DFT-r2SCAN run on Zr2Ni2GaBi [I-42d, tetragonal] finished: average self-force constant of Zr = 175 N/m, average self-force constant of Ni = 140 N/m, average self-force constant of Ga = 116 N/m, average self-force constant of Bi = 189 N/m
DFT-r2SCAN run on Cu2InGaO4 [P-3m1, trigonal], 600 K finished: cubic force at classical thermal amplitudes (% of harmonic) = 26, Γ_4ph as a percentage of Γ_total for heat-carrying phonons = 17, Wigner coherence term as a percentage of total κL = 6